First-principles data

1. monoclinic HfO₂, La–H defect pair (La(Hf)–Hᵢ), net spin 1 μB at charge -1 and 0 μB at charge -2, in a metastable form at charge -1: HSE06 + one-dimensional multiphonon theory (remark: one charge is never the lowest (negative U); the host also self-traps holes; other routes probably dominate; near or past the s-wave limit, so it only shows fast capture; depends on where the coupling is taken; such values missed their lab check badly, and real capture can be far faster) direct MPE hole capture cross section at 300 K (initial charge -2) 5.3e-16 cm², direct MPE hole capture cross section at 150 K (initial charge -2) 4e-16 cm², direct MPE hole capture cross section at 450 K (initial charge -2) 9.4e-16 cm², nonradiative hole capture coefficient at 300 K, direct multiphonon emission, for a centre initially in charge state -2 3.5e-09 cm³/s, E_a of the hole-capture cross-section σ_p(T) around 300 K (initial charge state q = -2) 0.03 eV